Calculated properties

compound	symmetry	case	functional	remark	result
monoclinic (P21/c) Hf0.5Zr0.5O2 with Li on 6.25% of the cation sites and compensating vacancies on 4.69% of the O sites	-	stress-free, one quasi-random Hf15Zr15Li2O61 cell	r2SCAN meta-GGA	-	ε_r^S (static, mean) 18.0; lowest principal clamped static permittivity ε^S 15.6; median principal value of the static relative permittivity tensor, constant strain 18.8; largest principal static dielectric constant at fixed strain 19.5
vapor-phase ligand metathesis of WBr5 with Al(CH3)2Cl giving WBr4Cl and Al(CH3)2Br	-	-	ωB97X-D3(BJ)	-	length of the reacting W–Br bond in the first reactant 2.39 angstrom; Mayer bond order of the reacting W-Br bond in the first reactant 1.20; Hirshfeld stockholder charge of the first reactant's tungsten atom 0.39 e; length of the reacting Al–Cl bond in the second reactant 2.11 angstrom; Mayer bond order (MBO) of the reactive Al–Cl bond in the second reactant 1.14; Hirshfeld (stockholder) charge of aluminum in the second reactant 0.58 e
single Sc-for-Ta substitution 1.2 Å under the terminating Si plane of TaSi2(10-12)	-	-	RPBE on rescaled rev-vdW-DF2 geometries	the same calculation in rev-vdW-DF2 missed its lab check on pure metals	Sc_Ta defect formation energy with chemical potentials from solid Sc and solid Ta -0.35 eV; impurity segregation energy, E(this site) − E(same site type 4.2 Å deep) -0.87 eV
amorphous La2Si2O7	-	one triplet O2 molecule, at one cell's bottleneck, in a ring of 4 La and 4 O atoms, centred 1.38 Å from the nearest atom of the undisturbed glass, closest contact O to O 2.40 Å	r2SCAN+rVV10	a learned potential made the glass; bonds of the glass change; the search can miss sites where the gas takes an electron or reacts	jump distance 5.6 angstrom; net displacement of the most displaced host atom in the barrier-crossing event 0.6 angstrom; barrier height of that single hop above the higher of its two minima, at coarser numerical settings 0.63 eV; energy barrier for that single jump from its lower-energy side at coarser settings 1.16 eV
hydroxylated m-HfO2(-111) termination (per nm²: 2.3 terminal OH, 2.3 μ-OH, 2.3 H2O)	-	C atom (in C4H10AlO; bonded to 3 H and Al) of the adsorbed product of the step O-H* + AlMe2(OiPr) → O-AlMe(OiPr)* + CH4, at a coverage of 0.76/nm²	r2SCAN+rVV10	the product may have lower forms	smallest bond length d(C–H) 1.09 angstrom; C-H bond length (max) 1.10 angstrom; d_C-Al 1.96 angstrom; vertical offset Δz from the highest non-H atom of the pre-adsorption surface 2.6 angstrom
reaction ScCp3* → Sc(cyclo[CCHCHCHCH])Cp2* + H* on Al/Sc-terminated Al3Sc(111) precovered with 2.5 CH3CH(CH2)CH3 per nm²	-	slab area 2.03 × 10⁻¹⁴ cm² per cell	r2SCAN+rVV10//rev-vdW-DF2	the same calculation in rev-vdW-DF2 missed its lab check on clean surfaces' barriers; any barrier to entering the layer is left out	E_TS relative to the gas-phase reactant -0.98 eV
hydroxylated α-Al2O3(0001), with 5.1 terminal OH and 5.1 bridging OH per nm²	-	recoil ejection of OH from the surface, OH launched as a whole along the outward normal, its O having 1 bond to surface Al and lying 0.61 Å below the outermost atom, 1.37 nm² surface cell, T = 0 K	r2SCAN+rVV10 on r2SCAN geometries	not checked against measurements	unrelaxed removal energy of neutral OH (all atoms fixed) 5.97 eV
pristine tungsten (110) substrate	-	Cl atom (bonded to Al, and to W of the surface; one of 2 alike) of intact adsorbed AlCl3, at a coverage of 0.88/nm²	RPBE ΔSCF on r2SCAN+rVV10 geometries	its lab check passed, but had no case like this; at best metastable, as a reacted form is lower	BE(Cl 2p3/2) relative to the Fermi edge with single-line experimental calibration 199.01 eV
oxygen vacancy in amorphous In–Ga–Sn–O (In:Ga:Sn = 1:1:1)	-	site average, E_F at the conduction-band edge, referenced to ½O2	HSE06 hybrid DFT	a learned potential made the glass; not checked against measurements	formation energy in charge state +2 2.32 eV
GaP(110) at zero adsorbate coverage	-	etch step (*P)2(*PH)GaBr → the surface without it + GaBr(g) (GaBr leaving; once the site has reacted with 1 HBr), periodic surface cell, 1.25 nm² in area	RPBE//r2SCAN+rVV10	not checked against measurements; a spin crossing wasn't calculated; it's only for a move to another site; the saddle may be that of another motion	largest cumulative energy rise from any state to a later one on the reaction and desorption pathway 2.59 eV
hydroxylated monoclinic ZrO2(001), with 7.5 bridging OH per nm²	-	Ta atom (in C12H29N3Ta; bonded to 3 N, and to 3 O of the surface) of the adsorbed product of the step O-H* + Ta(NtBu)(NEt2)3 → O-Ta(NtBu)(NEt2)2* + HNEt2, coverage 0.93 per nm²	r2SCAN ΔSCF on r2SCAN+rVV10 geometries	its lab check passed, but had no case like this; its calibration, in a metal, may not carry over; the product may have lower forms; less sure for a transition metal in a compound	Ta 4f7/2 binding energy (referenced to the vacuum level of the adsorbate-free surface, calibrated to one measured line) 29.17 eV
amorphous Ga-Zn-O with Ga:Zn = 1:2	-	Ga atom (bonded to 4 O; 2.45 Å from the defect) at interstitial H (charge +1; as a hydroxyl; nearest metals Ga at 2.5 Å, Zn at 2.5 Å, Zn at 2.8 Å, Ga at 3.0 Å and Zn at 3.3 Å)	LAK on r2SCAN geometries	such values missed their lab check; a learned potential made the glass; includes a lasting rearrangement of the glass	⁷¹Ga NMR quadrupolar coupling parameter C_Q -15.7 MHz
beta-silicon nitride	-	hafnium on the silicon site adjacent to magnesium on the silicon site, charge -1, spin 1/2, about Cs symmetry, nucleus: N with 3 Si at 1.72 to 1.74 Å, 2.73 Å from the atom with the most spin, mean of 2 alike	HSE06 hybrid DFT	-	principal component of A(¹⁴N) with the smallest absolute value 0.48 MHz; ¹⁴N principal hyperfine coupling constant (middle by magnitude) 0.51 MHz; principal ¹⁴N hyperfine coupling constant of largest magnitude 4.36 MHz; part of the ¹⁴N hyperfine constant a_iso due to core-electron spin polarization -1.06 MHz
rutile TiO2	P42/mnm	Re on Ti's site, charge 0, spin 3/2, about D2h symmetry, nucleus: O with 2 Ti at 1.95 Å and 1 Re at 2.00 Å, 2.0 Å from the atom with the most spin, mean of 2 alike	r2SCAN on HSE06 geometries	-	¹⁷O NQCC -2.65 MHz; spin density integrated over the atom's Voronoi cell 0.072 electrons
Fe-doped Cu Σ5 (210)[001] symmetric tilt grain boundary (fcc)	-	solute coverage of one atom per 0.86 nm²	RPBE	the same calculation in r2SCAN missed its lab check	impurity segregation energy from substitutional solution in bulk copper, energetically most favourable site (negative if bound) 0.02 eV
(2×1)-reconstructed Ge(100) surface with each dimer capped by one OH and one H and all OH on the same side of the row	-	band of the Ge-O stretch of OH bonded to Ge (2 modes per cell) at the reacting site after the step O-H* + MoO2Cl2 → O-MoO2Cl* + HCl, computational cell 1.3 nm² in area	r2SCAN+rVV10	the product may have lower forms	intensity-weighted centroid of the harmonic frequencies 634 1/cm; harmonic freq. (deuterated, H → D) 609 1/cm
pristine Rh(111) slab	-	band of the antisymmetric Rh-C stretch of C bonded to O and three Rh (mixed with the skeletal bend at C bonded to O and three Rh; one mode per cell) at the reacting site after the step Ni(CO)4 → Ni(CO)3* + CO*, computational cell 1.0 nm² in area	r2SCAN+rVV10	not checked against measurements; the product may have lower forms	infrared intensity I_⊥ (per cell, field perpendicular to the surface plane) 0.0 km/mol
one H₂O impurity, intact or dissociated to a hydroxyl pair, in a-Ga-Zn-O (Ga:Zn = 1:1)	-	-	DD-PBE0	a learned potential made the glass; not checked against measurements, and a related check on crystals missed	site-to-site scatter (1σ) next to voids of the energy to dissociate the molecule into two OH groups 0.32 eV
atomic I adsorbed on Ru(0001) precovered with 0.6 cymene per nm²	-	1.59 nm² cell, cymene: p-cymene	rev-vdW-DF2	this method missed its lab check on clean surfaces	E_ads (negative if bound) -3.59 eV
the aqueous cleavage of the Si-N bond of Si(OSi(OH)3)(OH)2-NHSiH3 (a cluster model of nitride with silica on it) by F⁻ with NH4⁺	-	3 further explicit waters, etchant at 1 mol/L, its parts already together, associative path	r2SCAN-D4/SMD//B3LYP-D4	this method missed its lab check; the change with temperature is unreliable; ωB97M-V's Si-N barriers are far below those from measured etch rates	log10 k (Eyring, per bond, k in s⁻¹, 80 °C, 1 M preassociated etchant) 5.8
gas-phase protolysis Ni(CH2CHCH2)Cp + CH3C(O)OH → Ni(CH3C(O)O)Cp + CH3CHCH2	-	-	transition-state theory with Eckart tunneling on r2SCAN-D4//ωB97X-D3(BJ)	the same calculation in ωB97M-V missed its lab check on rates; needs a change of spin, so may be far slower; another path, which needs no crossing of spins, may set the rate	log10 of the high-pressure-limit rate constant (cm³ molecule⁻¹ s⁻¹) for the triplet pathway at 100 °C -19.1; log10 of the high-pressure-limit rate constant (cm³ molecule⁻¹ s⁻¹) for the triplet pathway at 200 °C -18.1; log10 of the high-pressure-limit rate constant (cm³ molecule⁻¹ s⁻¹) for the triplet pathway at 300 °C -17.3; log10 of the high-pressure-limit rate constant (cm³ molecule⁻¹ s⁻¹) for the triplet pathway at 400 °C -16.8
fluorinated m-ZrO2(-111), F areal density 18.0 × 10¹⁴ cm⁻²	-	reaction Zr(PEt3)* + PEt3(g) → Zr(PEt3)2* at a top Zr atom (originally bonded to 6 F; already out on the surface, 6.4 Å from its lattice site), reconstructed surface, 1.33 nm² cell	r2SCAN+rVV10	not checked against measurements; a state may be metastable; crowded by its periodic images; the surface has many rebuilt forms, and lower ones may exist; the surface is metastable, as it has a lower form	ΔE_rxn for the ligand-uptake step -1.61 eV
InP (F-43m) with F on 3.12% of the P sites (6.1×10²⁰ cm⁻³)	-	periodic array of neutral dopants, at the undoped r2SCAN+rVV10 lattice, site symmetry mm2, no spin-orbit coupling	r2SCAN meta-GGA	not checked against measurements; another form is close in energy, and other methods may prefer it; one dopant per cell can't show mixed charge states	no. of free carriers per dopant (host conduction or valence band) 0.00
amorphous Zn2SiO4	-	reaction Zn-O + CH3OH → Zn-OCH3 + H-O of one molecule with one Zn-O bond, at one 1.97 Å bond picked as typical, with the attacked Zn bonded to 4 O, and the leaving O to 1 Si and 2 Zn at angles of 117° and 130° to the bond, in the product	r2SCAN+rVV10	a learned potential made the glass; other bonds change too	separation between the Zn under attack and the departing O 3.18 angstrom; interatomic distance from the attacked Zn center to the O of the reacting molecule 1.94 angstrom; distance d(O–H) between the molecule's O and the H being transferred 3.10 angstrom; distance between the leaving O and the transferred H 0.99 angstrom